First-principles data

surface reaction H2(ad) → 2 H(ad) on Rh(111) with coadsorbed CO (9.9 nm⁻²), 1.01 nm² cell | harmonic transition-state theory on RPBE//rev-vdW-DF2 (remark: the reactant is unbound in this method, so this means little) | 200 °C forward rate constant, log10(k/s⁻¹) 12.3 | 300 °C forward rate constant, log10(k/s⁻¹) 12.4 | 400 °C forward rate constant, log10(k/s⁻¹) 12.5
Al3Ti (I4/mmm), free-standing 0.69 nm thick (112) film, D022 structure, 3 atomic layers, 300 K, current along [11-1] | PBEsol on rescaled r2SCAN geometries (remark: not checked against measurements; functionals differ widely on its moments) | ballistic-limit G/W 3.95 G₀/nm | ballistic conductance normalised to cross-sectional area 0.447 ×10¹⁵ S/m² | ballistic conductance per unit area relative to bulk 0.868 | conductivity ratio σ/σ_bulk assuming equal, constant relaxation times 0.420
Al(OMe)3 adsorbed on α-cristobalite SiO2(101) with 4.9 single silanols per nm², coverage 0.61 per nm², intact | ωB97M-V//r2SCAN+rVV10 (remark: the same calculation in r2SCAN+rVV10 missed its lab check; counts from the monomer, though the vapour can be largely dimers) | adsorption energy (negative if bound) -1.86 eV
Si (Fd-3m) with Sn on 0.463% of the Si sites (2.3×10²⁰ cm⁻³), periodic array of neutral dopants, at the undoped r2SCAN lattice, no spin-orbit coupling | LAK on r2SCAN geometries (remark: not checked against measurements) | E_V(doped) − E_V(undoped) with the host cores aligned 0.012 eV | valence-band-edge spectral weight after doping 99 % | Sn character of the VBM 1.5 % | dopant-induced CB edge shift (host-core reference) 0.000 eV | spectral weight retained by the conduction band edge 100 % | Sn contribution to the conduction band minimum 0.7 %